Computed values

When monoclinic Li2NiO3 in #12 is calculated with G0W0 from r²SCAN, the calculated excess of the least direct gap over the band gap by G0W0, before the exciton is 0.17 eV.
We ran r²SCAN on HfTi3CN3 in R3m and found that its magnetic moment is 0.00 μB per atom.
When the (10-1) facet of triclinic Zr7GeO16 in #1 is calculated with r²SCAN, the surface energy is 1.32 J/m².
When the (010) surface of TiGeSi in Cmcm is calculated with r²SCAN, the adsorption energy of F by r2SCAN is -0.733 eV.
When CuHg24Cd7Se32 in Cm is calculated with r²SCAN+rVV10, the density is 7.45 g/cm³, the energy above competing phases is 31 meV/atom, the cohesive energy is 2.16 eV/atom and the states at Fermi level is 0.19 per eV per atom.
We ran HSE06+D3 on tetragonal MgIn2Te4 in #82 and found that its calculated least direct gap is 2.06 eV, its calculated band gap with spin-orbit coupling is 1.75 eV, its density is 5.45 g/cm³ and its energy above competing phases is 3 meV/atom. As measured, MgIn2Te4 (β-Cu2HgI4 type, I-42m) has a density of 5.39 g/cm³.
We ran r²SCAN on the (20-1) facet of monoclinic Hf2CoAs in #11 and found that its surface energy is 1.76 J/m².
When the (010) facet of orthorhombic Y2InSe in #63 is calculated with r²SCAN+rVV10, the surface energy is 0.79 J/m².
We ran derived from r²SCAN, and from the RPA on the lowest face (on RPBE's orbitals, with r²SCAN's relaxation) on CsCl-type NiAl and found that its ratio of shear modulus times atomic spacing to surface energy by the RPA is 10.5.
We ran r²SCAN+rVV10 on the (100) surface of Ti5Bi in P21/m and found that its work function is 3.93 eV.
When the (10-10) surface of BaPd3Sn2 in P6mm is calculated with r²SCAN, the surface energy is 0.68 J/m².
We ran HSE06 on tetragonal Na2ThCl6 in #136 and found that its magnetic moment is 0.00 μB per atom.
We ran the study of a defect (r²SCAN+rVV10, against HSE06's band edges) on germanium incorporated on the arsenic sublattice in InAs and found that its defect's formation energy in mid-gap, under the growth that favours it is 0.81 eV.
When orthorhombic SrPdIn in #62 is calculated with r²SCAN, the volume is 24.9 Å³ per atom.
We ran r²SCAN on cubic Sr6VO8 in #225 (remark: the magnetic order is undecided) and found that its magnetic moment is 0.00 μB per atom.
When Ba4Au7ScF32 in P1 is calculated with DD-r²SCANH with spin-orbit coupling, the calculated band gap is 7.11 eV.
We ran r²SCAN on the (0001) facet of hexagonal TaBeB in #187 and found that its surface energy is 4.09 J/m².
When Ba8Ca3Nb5O24 in I4/mmm is calculated with r²SCAN, the volume is 14.9 Å³ per atom.
We ran r²SCAN on monoclinic MgZn7O8 in #8 and found that its formation energy is -1.79 eV per atom.
We ran r²SCAN on the (130) facet of orthorhombic Sr3SnH2 in #63 and found that its surface energy is 0.63 J/m².
We ran r²SCAN on zircon-type YAsO4 in I41/amd and found that its calculated band gap is 4.87 eV.
We ran r²SCAN on CaTi2N3 in P-3m1 and found that its volume is 10.8 Å³ per atom.
When Ba12NiRu3O28 in P1 is calculated with r²SCAN (remark: the magnetic order is undecided), the magnetic moment is 0.09 μB per atom.
When tetragonal AgZn2InS4 in #121 is calculated with r²SCAN, the formation energy is -0.76 eV per atom.
We ran r²SCAN on trigonal Cd5Te4Se in #156 and found that its volume is 34.0 Å³ per atom.
We ran r²SCAN+rVV10 on a neutral O vacancy in AgAlO2 in Pna21 (O-rich) and found that its formation energy is 4.61 eV.
When Y2Zr2O7 pyrochlore is calculated with an optimally tuned hybrid (PBE-based, with a spin-orbit correction), the calculated excess of the least direct gap over the band gap, by the optimally tuned hybrid is 0.02 eV.
We ran HSE06 with spin-orbit coupling where it matters, at 300 K on tetragonal Ag2BeSnS4 in #82 and found that its density-of-states mass of the holes in HSE06 is 1.75 mₑ.
When the (10-10) facet of hexagonal Sc3SiN2 in #194 is calculated with r²SCAN, the surface energy is 1.38 J/m².
When Hf2Sn2C in P-3m1 is calculated with r²SCAN (remark: the magnetic order is undecided), the magnetic moment is 0.07 μB per atom.
We ran HSEsol on cubic K4CS4 in #215 (NM calculation) and found that its calculated least direct gap is 2.71 eV and its density is 2.10 g/cm³.
When hydrogen at an interstitial site in CaO is calculated with r²SCAN, against HSE06's band edges, the defect's donor level, below the conduction-band bottom is 1.68 eV, the defect's acceptor level, above the valence-band top is 3.63 eV, the defect's deepest level, from the nearer band edge is 1.68 eV and the formation energy of interstitial H⁺ at the valence-band top, from H2 gas is -0.99 eV.